DFT results

compound & space group & theory & remark & Au2AgZn4–Cu2AgZn4 mixing energy (R-3m endmembers as reference) [meV/atom] \\
\hline
CuAuAgZn4 & #10 & SG4 & doubtful: it includes the strain energy of another functional's geometry & 19.90 \\
CuAu3Ag2Zn8 & #6 & WC & doubtful: it includes the strain energy of another functional's geometry & 19.05 \\